DFT results

compound, theory, result
Nb(111) [Im-3m] deposited on HfW2(111) [Fd-3m], r2SCAN+rVV10, separation work 5.65 J m-2; smallest cross-interface atomic separation 2.68 Å; contact potential difference Φ(film) − Φ(substrate) -1.24 eV
"CdAs2O6(10-11) [P-31m]/Rb2O(110) [Fm-3m] junction, lattice match 2", r2SCAN+rVV10 with HSE06 band edges, hole barrier from the film into the substrate -3.51 eV; electron barrier from the substrate into the film -2.04 eV
YOI on ZrNBr, HSE06 with r2SCAN's spin-orbit shift, computed E_g(bottom layer) 2.58 eV; computed E_g(top layer) 4.44 eV
film of HfSi2 on SiGe(110), r²SCAN, interface energy E_int 1.32 J m-2